Simulation summary

Crystal, Symmetry, System, Method, Remark, Result, observed
RbZnP, "P63/mmc, no. 194", -, optB88-vdW, -, harmonic average of the effective mass of holes over crystal directions 0.155 mₑ; Voigt–Reuss–Hill shear modulus 24.08 GPa; VRH-averaged elastic modulus E 58.38 GPa; second-order elastic constant C11 92.52 GPa; second-order elastic constant C12 24.67 GPa; second-order elastic constant C13 8.98 GPa, -
BaGaBi, "P3m1, no. 156", -, PBEsol, doubtful: the gap is so narrow that the bands may be inverted, harmonic average of the effective mass of holes over crystal directions 0.248 mₑ, -
Sr2GaNbO6, "Fm-3m, no. 225", -, N12, -, harmonic average of the effective mass of holes over crystal directions 1.265 mₑ, -
MgZnSn2Sb4, "P2221, no. 17", 2 + 2 superlattice, r²SCAN, -, harmonic average of the effective mass of holes over crystal directions 0.086 mₑ, -
Y2InGaC2O2, P3m1, 1 + 1 superlattice, TASK, -, harmonic average of the effective mass of holes over crystal directions 0.580 mₑ, -
RbHTe, "P21/m, no. 11", -, HSE06, -, harmonic average of the effective mass of holes over crystal directions 0.787 mₑ, -
BaCaSeTe, P21/m, -, GLLB-SC, -, harmonic average of the effective mass of holes over crystal directions 0.511 mₑ, -
Zn2HfSnO6, R3, 1 + 1 superlattice, optB88-vdW, doubtful, harmonic average of the effective mass of holes over crystal directions 5.198 mₑ, -
CaMgSbH, P-6m2, -, GLLB-SC, -, harmonic average of the effective mass of holes over crystal directions 0.605 mₑ, -
Mg2GeSiN4, "I-4, no. 82", -, optPBE-vdW, doubtful, harmonic average of the effective mass of holes over crystal directions 1.405 mₑ, -
MgZnSe2, P-421m, 2 + 2 superlattice, HSE06, -, harmonic average of the effective mass of holes over crystal directions 0.816 mₑ, -
AgAuAl2S4, "P3m1, no. 156", 1 + 1 superlattice, HSE06, -, harmonic average of the effective mass of holes over crystal directions 0.746 mₑ, -
wurtzite GaAs, "P63mc, no. 186", -, r2SCAN+rVV10, -, harmonic average of the effective mass of holes over crystal directions 0.149 mₑ, GaAs (phase not stated): hole mass = 0.082 m_e (4 K)
Ge2HfZrO6, "Pc, no. 7", 2 + 2 superlattice, r²SCAN, doubtful, harmonic average of the effective mass of holes over crystal directions 1.731 mₑ, -
Li2Lu2Pd2SiGe, R3m, 1 + 1 superlattice, LDA, -, harmonic average of the effective mass of holes over crystal directions 0.238 mₑ, -
Ca2Sn4Se3S3, P2/c, 2 + 2 superlattice, HSE06, -, harmonic average of the effective mass of holes over crystal directions 0.201 mₑ, -